## three-layer MoS₂/WS₂/MoS₂ vdW heterostack with stacking order AbA-BcB-CaC (lowest layer first), sites lettered from the bottom, anions in capitals, strained to a common lattice
HSE06 on r2SCAN+rVV10 geometries results
remark: not checked against measurements
share of the conduction band minimum on layer 2 from the bottom: 0.00 %
share of the conduction band minimum on layer 3 from the bottom: 0.00 %